Computed values

- BaCaCu in I4mm: PBEsol C13 11.23 GPa, C33 36.14 GPa, C44 9.90 GPa, unscreened plasma energy averaged over polarisation directions 3.567 eV, Drude plasma frequency for light polarized in the basal plane 3.611 eV, ω_p ∥ c 3.480 eV
- Ni7Ge in Fm-3m, +3.6% biaxial strain in the (001) plane: HSE06 calculated electronic band gap 0.0 eV
- Mg2TiNbO6 in R3: MACE-MPA-0 (machine-learned potential) (remark: without LO-TO splitting) top zone-centre optical mode 576 cm-1
- BaLaPd6Au4 in Immm: MACE-MPA-0 (machine-learned potential) bulk modulus 102 GPa
- ScRhS in F-43m: PBEsol maximum phonon frequency at Γ (simulation cell) 300.6 cm-1
- LiTaOsPb in F-43m: PBEsol static k value 42
- HfNb3 in Fm-3m: OFR2 volume 18 Å³ per atom
- Sc4Bi3Te in Cmmm: PBEsol D(E) averaged from about 0.4 eV below to about 0.4 eV above E_F 0.400 states/eV per atom, Voigt–Reuss–Hill shear modulus 35.99 GPa, Young's modulus (Voigt–Reuss–Hill average) 91.37 GPa, ν_H 0.269, longitudinal sound speed in the polycrystalline material 3.891 km s⁻¹, transverse sound velocity v_t of the polycrystalline aggregate 2.186 km s⁻¹
- HfPt4Se9Te in P3m1, +2.4% biaxial strain in the (0001) plane: r2SCAN+D3(BJ) D(E) averaged from about 0.4 eV below to about 0.4 eV above E_F 0.250 states/eV per atom, strain energy per atom 12.70 meV/atom, mean in-plane stress σ_∥ (positive = tensile) 3.734 GPa
- ZnAl2SiP4 in I-42m, on the lattice of ZnGa2SiP4: HSE06 (remark: without LO-TO splitting) top zone-centre optical mode 490 cm-1
- PdSnSe2 in R-3m: HSE06 volume 21 Å³ per atom
- CsRbCd2As2 in P4mm: PET-MAD-S 1.6 (machine-learned potential) volume 31 Å³ per atom
- Mg2SiO4 in P-3m1: PET-OMat-S (machine-learned potential) Tr(κ_L)/3 at room temperature 7.080 W/m·K, lattice thermal conductivity perpendicular to the c axis at room temperature 4.738 W/m·K, lattice contribution to the c-axis thermal conductivity at room temperature 11.76 W/m·K, orientation-averaged phonon thermal conductivity at room temperature for isotopically pure material 7.202 W/m·K; vs experiment: Mg2SiO4 (forsterite, Pnma): thermal conductivity 5.12 W/(m K), thermal conductivity 3.3 W/(m K) (ceramic)
- Mg2Zn3SSe4 in R3m, +1.6% biaxial strain in the (10-10) plane: r2SCAN+D3(BJ) strain energy per atom 3.829 meV/atom, mean in-plane stress σ_∥ (positive = tensile) 1.647 GPa
- MgCdHg3Se5 in R3m: r2SCAN+rVV10 (remark: doubtful: it includes the strain energy of another functional's geometry) ΔH_f -0.6 eV atom⁻¹
- orthorhombic BaTiO3, +1.5% shear strain between [010] and [001]: optPBE-vdW strain energy per atom 0.168 meV/atom, σ_shear 0.255 GPa